vacancy-compensated Lu-doped Pca2₁ HfO2, Lu on 6.25% of cation sites and vacancies on 1.56% of O sites, (111) film at -2% biaxial strain, one quasi-random Hf30Lu2O63 cell, single domain, axis 1 the long one and 3 along the polarization as counted from fluorite by r2SCAN+rVV10 (remark: not checked against measurements) → elastic constant C11 437 GPa, elastic constant C22 417 GPa, elastic constant C33 408 GPa, elastic constant C23 144 GPa, elastic constant C13 145 GPa, elastic constant C12 185 GPa
polar Pca2₁ phase of HfO2 with 3.12 cat.% Ba and 3.12 cat.% Mo, stress-free, one quasi-random Hf30BaMoO64 cell, single domain, axis 1 the long one and 3 along the polarization as counted from fluorite by r²SCAN (remark: not checked against measurements) → elastic constant C11 275 GPa, elastic constant C22 375 GPa, elastic constant C33 364 GPa, elastic constant C23 126 GPa, elastic constant C13 75 GPa, elastic constant C12 109 GPa
polar orthorhombic (Pca21) Hf0.5Zr0.5O2 with La on 6.25% of the cation sites and Cl on 3.12% of the anion sites, stress-free, one quasi-random Hf15Zr15La2O62Cl2 cell, single domain, axis 1 the long one and 3 along the polarization as counted from fluorite by r2SCAN+rVV10 (remark: not checked against measurements) → elastic constant C11 352 GPa, elastic constant C22 349 GPa, elastic constant C33 342 GPa, elastic constant C23 118 GPa, elastic constant C13 100 GPa, elastic constant C12 143 GPa
Pca2₁ Hf0.25Zr0.75O2 with 3.12% Ti on the cation sites, stress-free, one quasi-random Zr24Hf7TiO64 cell, single domain, axis 1 the long one and 3 along the polarization as counted from fluorite by LDA (remark: not checked against measurements) → elastic constant C11 400 GPa, elastic constant C22 397 GPa, elastic constant C33 378 GPa, elastic constant C23 132 GPa, elastic constant C13 125 GPa, elastic constant C12 162 GPa
polar Pca2₁ phase of HfO2 with 3.12 cat.% Mg and 6.25 cat.% Nb, stress-free, one quasi-random Hf29Nb2MgO64 cell, single domain, axis 1 the long one and 3 along the polarization as counted from fluorite by r2SCAN+rVV10 (remark: not checked against measurements) → elastic constant C11 393 GPa, elastic constant C22 408 GPa, elastic constant C33 398 GPa, elastic constant C23 130 GPa, elastic constant C13 111 GPa, elastic constant C12 149 GPa
polar orthorhombic (Pca21) Hf0.5Zr0.5O2 with Y on 12.5% of the cation sites and Mo on 6.25% of the cation sites, stress-free, one quasi-random Hf13Zr13Y4Mo2O64 cell, single domain, axis 1 the long one and 3 along the polarization as counted from fluorite by LDA (remark: not checked against measurements) → elastic constant C11 350 GPa, elastic constant C22 365 GPa, elastic constant C33 357 GPa, elastic constant C23 125 GPa, elastic constant C13 114 GPa, elastic constant C12 141 GPa